monoclinic Pb3Zr2TiO9 (space group Pm), (001) biaxial strain, ε = +2%
functional: PBEsol
longest distance from O to its first shell of neighbours: 2.334 Å
strain normal to the (001) plane: -1.856 %

monoclinic MgZnGe2O6 (space group Cm)
functional: rigid-ion Morse (force field)
lowest optical phonon at the zone centre (negative if imaginary): 114.1 cm⁻¹

Cu2MnSnS4 (space group I-4)
functional: PBE
volume: 20.8 Å³ per atom

rhombohedral ScB4As5 (space group R3m)
functional: PBEsol
volume: 15.4 Å³ per atom